Simulation summary

hybrid DFT (HSE06) run on near-interfacial V_O in an amorphous Al2O3/SiO2 bilayer, both layers amorphous, distance to interface 2 = 1.2 Å, in a-Al2O3, Al coordination number 2 (remark: one site in one model; a metastable level; this method missed its lab check) finished: thermodynamic charge-state transition energy (+1/0) measured from the valence band top of amorphous Al2O3 = 2.28 eV, CTL (+1/0) depth below the a-Al2O3 CBM = 3.16 eV, thermodynamic charge-state transition energy (+1/0) measured from the valence band top of amorphous SiO2 = 2.77 eV, CTL (+1/0) depth below the a-SiO2 CBM = 4.71 eV